When I at a vacancy trap site in Pt (platinum) (space group Fm-3m) (vacancies in equilibrium, under 1 bar each of HI and H2, if no compound forms) is calculated with DFT (r2SCAN) (remark: not checked against measurements; run without spin, though r2SCAN would give the crystal moments), the log10 of the solubility in I atoms per host atom (100 °C) is -40.6, the log10 of the solubility in I atoms per host atom (400 °C) is -24.4 and the log10 of the solubility in I atoms per host atom (800 °C) is -16.8.